We ran DFT-HSE06 on a (11-20) film of LiCeCu2P2 (about 8 Å thick) (remark: doubtful) and found that its E_vac − E_CBM is 3.32 eV.
We ran r2SCAN+D3(BJ) on the (110) surface of Mg4ZrZn5 (P4/mmm) (9.1 Å film) and found that its WF is 3.83 eV.
When Ba2Lu2O5 (P4/mmm) is calculated with DFT-HSE06, the lattice constant a is 4.311 Å and the lattice parameter c is 8.357 Å.
We ran r2SCAN+rVV10 on a two-dimensional crystal of HfMo2O8 (P-3m1) (1L) and found that its average nearest-neighbour interatomic distance is 1.780 Å, its thickness d from the bottommost to the topmost atom is 6.916 Å and its lattice constant a is 5.851 Å.
We ran DFT-HSE06 on the (100) surface of CaCoSi (P4/nmm) (13.5 Å film) and found that its WF is 3.50 eV.
We ran DFT-r2SCAN on a neutral Ca vacancy in CsCaN3O6 (R3) (44-atom cell) and found that its total spin magnetic moment of the cell is 2 μ_B and its max. atomic spin moment ms is 0.151 μ_B.
We ran SOGGA on neutral aluminum on the gallium site (site 3 of 4) in Ca2Ga5Al3 (P-4m2) (30-atom cell, chemical potentials of the pure elements) (remark: doubtful: it includes the strain energy of another functional's geometry) and found that its E_form is 0.24 eV.
When neutral sulfur on the lead site in MgPb2S3 (Immm) (30-atom cell, chemical potentials of the pure elements) is calculated with r2SCAN-L (remark: doubtful: it includes the strain energy of another functional's geometry), the E_form is 3.46 eV.